We ran a dielectric-dependent hybrid + SOC on Ba0.5Pb0.5Hf0.5Ti0.5O3/Ba0.5Sr0.5Zr0.75Sn0.25O3 on Ba0.5Pb0.5Hf0.5Ti0.5O3(001) (remark: this method failed a lab check: barrier for electrons) and found that its electron barrier from the first layer into the second is 1.48 eV.

When BaHf0.5Ti0.5O3/BaSnO3 on BaSnO3(001) is calculated with a dielectric-dependent hybrid + SOC (remark: this method failed a lab check: barrier for electrons), the electron barrier from the first layer into the second is -1.55 eV.

When BiScO3/KTaO3 on KTaO3(001) is calculated with a dielectric-dependent hybrid + SOC (remark: this method failed a lab check: barrier for electrons), the electron barrier from the first layer into the second is -0.587 eV.

When the In0.8125Ga0.1875As0.375P0.625/InP heterojunction (substrate: InP(001)) is calculated with HSE06 + SOC, the electron barrier from the first layer into the second is 0.127 eV, the hole barrier from the first layer into the second is 0.202 eV, the calculated first layer's gap is 1.05 eV and the calculated second layer's gap is 1.38 eV.

We ran HSE06 + SOC on Zn0.625Mg0.375S0.9375Te0.0625/Al0.1875Ga0.8125As on GaAs(110) (remark: this method failed a lab check: barrier for electrons) and found that its electron barrier from the first layer into the second is 0.0560 eV.

When the Ba0.5Pb0.5Hf0.5Ti0.5O3/BaHf0.5Sn0.5O3 heterojunction (substrate: Ba0.5Pb0.5Hf0.5Ti0.5O3(001)) is calculated with a dielectric-dependent hybrid + SOC (remark: this method failed a lab check: barrier for electrons), the electron barrier from the first layer into the second is 2.31 eV.

We ran HSE06 + SOC on the GaAs/In0.0625Al0.3125Ga0.625As heterojunction (substrate: GaAs(001)) and found that its electron barrier from the first layer into the second is 0.188 eV, its hole barrier from the first layer into the second is 0.154 eV, its calculated first layer's gap is 1.30 eV and its calculated second layer's gap is 1.65 eV.

When the β-Al1.25In0.5Ga0.25O3/β-(Al0.75In0.25)2O3 heterojunction (substrate: β-Ga2O3(−201)) is calculated with a dielectric-dependent hybrid + SOC, the electron barrier from the first layer into the second is 0.379 eV, the calculated first layer's gap is 5.59 eV and the calculated second layer's gap is 6.11 eV.

We ran HSE06 + SOC on the SiGe (15.625% Ge)/SiGe (31.25% Ge) heterojunction (substrate: Si(001)) and found that its electron barrier from the first layer into the second is 0.0577 eV, its hole barrier from the first layer into the second is -0.163 eV, its calculated first layer's gap is 1.00 eV and its calculated second layer's gap is 0.896 eV.

When the SiGe (6.25% Ge)/Si0.6875Ge0.28125Sn0.03125 heterojunction (substrate: Si0.03125Ge0.96875(110)) is calculated with HSE06 + SOC, the electron barrier from the first layer into the second is 0.173 eV, the hole barrier from the first layer into the second is -0.118 eV, the calculated first layer's gap is 0.822 eV and the calculated second layer's gap is 0.878 eV.

When AlP/AlAs0.375P0.625 on AlP(001) is calculated with HSE06 + SOC, the electron barrier from the first layer into the second is 0.0307 eV, the hole barrier from the first layer into the second is -0.328 eV, the calculated first layer's gap is 2.25 eV and the calculated second layer's gap is 1.95 eV.

We ran HSE06 + SOC on the GaN/InAlN (18.75% In) heterojunction (substrate: In0.1875Al0.8125N(10−10)) and found that its electron barrier from the first layer into the second is 0.192 eV and its calculated first layer's gap is 3.29 eV.